Calculated properties

[PBEsol on r2SCAN geometries] boron nitride [F-43m, #216], N primary knock-on atom (PKA), bonded to 4 B, 184-atom cell at 0 K, kicked along [1 0.08 0.09], 55° from pointing at a bonded neighbour, on a line that passes 0.5 Å from the N atom 3.6 Å ahead, one trajectory after a recoil of 29.7 eV (remark: not checked against measurements): maximum potential energy along the trajectory relative to the perfect crystal = 24.67 eV
[r2SCAN molecular dynamics] tungsten diselenide, Se primary knock-on atom (PKA), 2H polytype, bonded to 3 W, 150-atom cell at 0 K, at r2SCAN+rVV10's lattice, kicked along [-1 0.04 0.96 0.42], 4° from pointing at a bonded neighbour, on a line that passes 0.2 Å from the W atom 2.5 Å ahead, one trajectory after a recoil of 35.7 eV: potential energy increase ΔU with respect to the ideal lattice after 60.85 fs = 12.16 eV, potential energy increase ΔU with respect to the ideal lattice after 94.2 fs = 22.04 eV, potential energy increase ΔU with respect to the ideal lattice after 138.57 fs = 26.77 eV, potential energy increase ΔU with respect to the ideal lattice after 208.58 fs = 25.55 eV, potential energy increase ΔU with respect to the ideal lattice after 309.62 fs = 22.41 eV, potential energy increase ΔU with respect to the ideal lattice after 465.83 fs = 21.49 eV